Calculated properties

compound & space group & case & functional & remark & result \\
\hline
CH2CCH adsorbate on CoSi2(111), Si-terminated & - & - & optB88-vdW//rev-vdW-DF2 & the same calculation in rev-vdW-DF2 missed its lab check & formation energy (reference species: CH4(g), H2(g)) 3.45 eV \\
diamond cubic silicon & - & C_{Si}–Zn_{Si} complex, charge -1, Cs but nearly C3v symmetry, local vibrational mode: the highest of 3 & PBEsol at r²SCAN's lattice & - & harmonic frequency calculated in the 64-atom host supercell with one k-point 638 1/cm \\
diamond-cubic germanium & Fd-3m & v_{Ge} defect, spin magnetic moments of 0 and 1 μB in charge states 0 and -1, respectively & HISS & the spin is unsure; this method missed its lab check & acceptor ionization energy (-/0) 0.33 eV; (-/0) defect level below the bottom of the conduction band 0.73 eV \\
the reaction MoCp(NO)* → Mo(Cp)* + NO* on Mo(110) & - & - & harmonic transition-state theory on r²SCAN+rVV10//rev-vdW-DF2 & the same calculation in rev-vdW-DF2 missed its lab check on barriers; only an estimate, as no saddle converged & base-10 logarithm of the forward reaction rate constant in s⁻¹ at 200 °C 2.0; base-10 logarithm of the forward reaction rate constant in s⁻¹ at 300 °C 4.0; base-10 logarithm of the forward reaction rate constant in s⁻¹ at 400 °C 5.4; log10(k_rev/s⁻¹) at 300 °C, per site at unit coverages 5.2 \\
amorphous indium gallium zinc oxide with an atomic ratio of In:Ga:Zn = 1:1:2 & - & O atom (bonded to 1 Ga and 2 Zn; 3.14 Å from the defect) at an O vacancy holding one H (charge +1; as H on metal; the missing O was bonded to 2 Ga and 1 Zn; nearest metals Ga at 1.8 Å, Ga at 2.1 Å, Ga at 3.2 Å, Zn at 3.4 Å and Zn at 3.4 Å) & r2SCAN & not checked against measurements; a learned potential made the glass; includes a lasting rearrangement of the glass; without the cell's charged background, about 0.2 eV higher per unit of positive charge; with the core hole its sign may differ & O 1s binding energy shift in the initial-state approximation, relative to the O mean in the pristine film -0.04 eV; O 1s binding energy shift in the initial-state approximation, relative to the same atom without the defect 0.05 eV \\
the gas-phase reaction Ge2H6 + HF → GeH3F + GeH4 & - & - & transition-state theory on PBE0-D3(BJ) & not checked against measurements; the barrier from the reactants' complex may be much higher & log10 of the pseudo-first-order rate constant in s⁻¹ at 100 Pa of co-reactant and 200 °C -14.9; log10 of the pseudo-first-order rate constant in s⁻¹ at 100 Pa of co-reactant and 300 °C -11.6; log10 of the pseudo-first-order rate constant in s⁻¹ at 100 Pa of co-reactant and 400 °C -9.2 \\
gaseous LaI2(OH)⁺ & - & doublet, rearranged, cation of: hydroxodiiodolanthanum & ωB97X-D3(BJ) & - & ZPE 0.375 eV; lowest harmonic vibrational frequency 62 1/cm; highest harmonic vibrational frequency 3916 1/cm \\
gas-phase reaction AlCl3(NH2Me) → AlCl3 + MeNH2 & - & - & a collision-limit estimate on PBE0-D3(BJ) & not checked against measurements & log₁₀ of the upper-bound high-pressure-limit rate coefficient in s⁻¹ at 200 °C -1.2; log₁₀ of the upper-bound high-pressure-limit rate coefficient in s⁻¹ at 300 °C 2.1; log₁₀ of the upper-bound high-pressure-limit rate coefficient in s⁻¹ at 400 °C 4.5 \\
non-crystalline SiO2 & - & one Ne atom, most stable site in a single supercell, center 2.87 Å from the nearest unperturbed host atom, shortest guest–host distance d(Ne–O) = 2.88 Å, static & r²SCAN+rVV10 & a learned potential made the glass & Ne Bader charge -0.02 e; max. glass-atom displacement 0.02 Å; ΔE_strain of the amorphous host 0.00 eV \\
wurtzite GaN co-doped with Ca (8.33% of cation sites) and Zr (8.33% of cation sites) & - & (0001)-oriented film at -2% biaxial strain, single Ga40Ca4Zr4N48 special quasirandom structure, monodomain & r²SCAN+rVV10 & this method missed its lab check & effective thin-film piezoelectric coefficient d33,f (substrate-clamped, along the surface normal) 2.24 pm/V \\
gallium(III) arsenide (GaAs) & F-43m & As-site C at the 30° Ga-core Shockley partial, Burgers vector 1/6⟨112⟩, line along ⟨110⟩, glide plane (111), core structure: glide set, with its core atoms paired along the line, one defect per 16.0 Å of line & HSE06 on r²SCAN geometries & not checked against measurements; includes the potential of a charged line, which depends on the cell & Fermi level above the bulk VBM at which the defect at the core changes between charge states +1 and -1 0.76 eV \\
the second transition state in the aqueous cleavage of the Si-C bond of SiF3-CH3 (a cluster model of a low-k organosilicate) by HF & - & 3 further explicit waters, etchant at 1 mol/L, associative path; at this point: Si-O forms, Si-C breaks and 2 H transfers & ωB97M-V/SMD//B3LYP-D4 & - & WBI of the Si–C bond to the leaving group 0.44; IAO partial charge of the central Si 2.04 e; IAO atomic charge on the departing C atom -0.86 e \\
metathesis reaction GeCl4 + AlH3 → GeHCl3 + AlH2Cl in the gas phase & - & - & CCSD(T)//ωB97X-D3(BJ) & not checked against measurements & enthalpy of reaction at 298 K -106.0 kJ mol⁻¹ \\
IGZO (InGaZnO4) & P2/m & Li_{Zn}–Zn_{Ga} complex, chemically ordered cations, lowest-energy relaxed structure in each charge state & HSE06 & not checked against measurements & V_rel (q = -1, EF = VBM) 1.5 Å^3; relaxation volume in charge state -1 with the Fermi level at the conduction band minimum -2.2 Å^3 \\
non-crystalline In-Zn oxide of metal composition In:Zn = 1:2 & - & interstitial H (charge 0; as H on metal; nearest metals Zn at 1.7 Å, Zn at 1.8 Å, In at 2.8 Å, Zn at 2.9 Å and Zn at 3.3 Å) & r2SCAN & not checked against measurements; a learned potential made the glass; the structure isn't a minimum in HSE06; this form is never the stable one in HSE06 & rms EPR linewidth ΔB_rms (whole pattern, In, Ga and H hyperfine structure) 12.6 mT; standard deviation of the full EPR spectrum due to In, Ga and H hyperfine splittings excluding the largest-contributing nucleus 8.5 mT; unpaired-spin participation ratio relative to the cell size (about 160 atoms) 0.055 \\
reaction ScCl* → Sc* + Cl* on Al/Sc-terminated Al3Sc(111) precovered with 12.1 N per nm² & - & in-plane cell area 1.16 nm² & harmonic transition-state theory on optB88-vdW//rev-vdW-DF2 & the same calculation in rev-vdW-DF2 missed its lab check on clean surfaces' barriers; the surface itself rearranges; the layer has a lower arrangement that the search missed; the barrier may be too high, as the path starts above the reactants' lowest state; the layer rearranges into a higher form than its reference, and a lower one may exist; may include a further rebuilding of the surface & base-10 logarithm of the forward reaction rate constant in s⁻¹ at 200 °C -2.0; base-10 logarithm of the forward reaction rate constant in s⁻¹ at 300 °C 0.5; base-10 logarithm of the forward reaction rate constant in s⁻¹ at 400 °C 2.3 \\